Computed values

Calculations on a Rb₂H₂Te(010) slab in C2/c, no. 15 (film thickness 8.9 Å) with DFT-LDA (remark: doubtful: it includes the strain energy of another functional's geometry) yield a surface energy of 0.25 J/m². With MACE-MPA-0 (machine-learned potential), we obtain for the (010) surface of Sr2CeIrO6 in P21/c (5.8 Å film) a surface energy of 0.98 J/m². With r2SCAN+rVV10, we obtain for the (100) surface of Pb2FeTaO6 in I4/m (8.4 Å film) (remark: not the ground state; doubtful: it includes the strain energy of another functional's geometry) a surface energy of 1.34 J/m². With DFT (PBEsol), we obtain for a Ru₅Nb₂Ti₃(110) slab in P2/m, no. 10 (film thickness 11.2 Å) a surface energy of 2.86 J/m². Calculations on a Sc₂Te₃(010) slab in Immm, no. 71 (film thickness 8.7 Å) with HSE06 hybrid DFT yield a surface energy of 0.29 J/m². Calculations on a CuAgCa₄N₂(010) slab in Amm2, no. 38 (film thickness 3.5 Å) with DFT (PBEsol) yield a surface energy of 0.89 J/m². With DFT (PBEsol), we obtain for a TlCsTeSe₂(001) slab in C2/m, no. 12 (film thickness 9.0 Å) a surface energy of 0.13 J/m². With DFT-LDA, we obtain for an Al₂ZnSc₂(100) slab in P4/mbm, no. 127 (film thickness 9.8 Å) (remark: doubtful: it includes the strain energy of another functional's geometry) a surface energy of 1.73 J/m². With SevenNet-l3i5 (machine-learned potential), we obtain for a LaOH(110) slab in F-43m, no. 216 (film thickness 11.9 Å) a surface energy of 0.72 J/m². Calculations on a NiCs₂H₄(100) slab in I4/mmm, no. 139 (film thickness 6.1 Å) with HSE06 hybrid DFT yield a surface energy of 0.17 J/m². With DFT-LDA, we obtain for a NiLaGe₂(001) slab in Pnma, no. 62 (film thickness 10.5 Å) (remark: doubtful: it includes the strain energy of another functional's geometry) a surface energy of 1.41 J/m². With r2SCAN+rVV10, we obtain for a GaPt₃Fe(001) slab in C2/c, no. 15 (film thickness 8.7 Å) (remark: doubtful: it includes the strain energy of another functional's geometry) a surface energy of 1.90 J/m². With r2SCAN meta-GGA, we obtain for a CuPdLa₂(010) slab in Amm2, no. 38 (film thickness 3.9 Å) a surface energy of 0.96 J/m². With rVV10, we obtain for a ZrBa₂Li₂S₅(010) slab in C2/m, no. 12 (film thickness 4.0 Å) (remark: doubtful: it includes the strain energy of another functional's geometry) a surface energy of 0.62 J/m². With DFT-LDA, we obtain for a NiIr₈(110) slab in I4/mmm, no. 139 (film thickness 11.4 Å) (remark: doubtful: it includes the strain energy of another functional's geometry) a surface energy of 3.44 J/m². With DFT (PBEsol), we obtain for a PtMn₃(311) slab in Pm-3m, no. 221 (film thickness 6.5 Å) (remark: doubtful) a surface energy of 2.82 J/m². Calculations on a BaTeO₄(001) slab in P2₁/c, no. 14 (film thickness 6.8 Å) with LAK (remark: doubtful: it includes the strain energy of another functional's geometry) yield a surface energy of 0.54 J/m². Calculations on a Sc₅Sb₄S(110) slab in I4/mmm, no. 139 (film thickness 8.6 Å) with HSE06 hybrid DFT (remark: doubtful: it includes the strain energy of another functional's geometry) yield a surface energy of 0.51 J/m². Calculations on an AlIn₂(001) slab in C2/c, no. 15 (film thickness 8.9 Å) with HSE06 hybrid DFT (remark: doubtful: it includes the strain energy of another functional's geometry) yield a surface energy of 0.49 J/m². Calculations on an AlGaInSb₃(110) slab in Amm2, no. 38 (film thickness 8.2 Å) with TM (remark: doubtful: it includes the strain energy of another functional's geometry) yield a surface energy of 0.59 J/m². Calculations on the (100) surface of Nb4Au in C2/m (6.7 Å film) with HSEsol (remark: doubtful: it includes the strain energy of another functional's geometry) yield a surface energy of 3.73 J/m². Calculations on a GaIn₂P₂Sb(010) slab in Cm, no. 8 (film thickness 8.4 Å) with HSE06 hybrid DFT yield a surface energy of 0.51 J/m². With HSE06 hybrid DFT, we obtain for a SnNi(10-10) slab in P6₃/mmc, no. 194 (film thickness 13.6 Å) (remark: doubtful: it includes the strain energy of another functional's geometry) a surface energy of 1.21 J/m². With r2SCAN meta-GGA, we obtain for a Cu₂Pt(001) slab in I4₁/amd, no. 141 (film thickness 5.6 Å) a surface energy of 1.90 J/m². Calculations on an InPdBa(110) slab in C2/m, no. 12 (film thickness 8.8 Å) with TM (remark: doubtful: it includes the strain energy of another functional's geometry) yield a surface energy of 0.96 J/m². Calculations on a Fe₂V₃(110) slab in P4/mmm, no. 123 (film thickness 6.1 Å) with SevenNet-0 (machine-learned potential) yield a surface energy of 2.13 J/m². With HSE06 hybrid DFT, we obtain for the (100) surface of BaCaCdAs2 in Cmc21 (4.4 Å film) a surface energy of 0.71 J/m². Calculations on an Ag₂Ca₃Ba₂(001) slab in C2/m, no. 12 (film thickness 8.8 Å) with optB86b-vdW (remark: doubtful: it includes the strain energy of another functional's geometry) yield a surface energy of 0.55 J/m². With HISS, we obtain for a CuTiHf(110) slab in P4/nmm, no. 129 (film thickness 4.3 Å) (remark: doubtful: it includes the strain energy of another functional's geometry) a surface energy of 2.13 J/m². Calculations on the (11-20) surface of Ag6Cu in R-3m (7.1 Å film) with DFT (PBEsol) yield a surface energy of 1.21 J/m². Calculations on the (110) surface of Au2AgZn in P4/mmm (8.3 Å film) with r2SCAN meta-GGA yield a surface energy of 0.98 J/m². With r2SCAN meta-GGA, we obtain for a K₅H₃F₂(010) slab in C2/m, no. 12 (film thickness 5.8 Å) a surface energy of 0.39 J/m².